Computed values

Calculations on rubidium potassium calcium hydride (RbKCaH4) (I4mm) (under +1.8% shear between [001] and [100]) with revTPSS yield a calculated minimum direct band gap of 3.908 eV. With GGA-PBEsol, we obtain for Na2S2O5 (P21/m) a highest zone-center phonon frequency of the computed cell of 1171 cm^-1. With r²SCAN, we obtain for hafnium tantalum boride (HfTaB4) (P6/mmm) a calculated density of 11.78 g/cm^3, a mean nearest-neighbour (NN) spacing of 2.021 Å, a unit-cell edge length a of 3.112 Å, a lattice constant c of 6.769 Å and an avg. NN distance at the Ta site (12 neighbors) of 2.441 Å. Calculations on hafnium indium telluride (HfInTe2) (R-3m) with GGA-PBEsol yield a formation enthalpy of -0.48 eV atom⁻¹.